First-principles data

With hybrid DFT (HSE06), we obtain for H_i near the a-Al2O3/a-In3GaZn2O8 interface (amorphous In3GaZn2O8 layer, 5.3 Å away from interface 1, bonded to 1 oxygen when the charge is +1, and to 1 indium and 1 zinc when it is -1) (remark: one site in one model) a total spin moment in charge state +1 of 0.00 μ_B, a d_min of the H atom (bond to O, q = +1) of 0.967 Å and an IAO charge on the hydrogen atom (q = +1) of 0.37 e.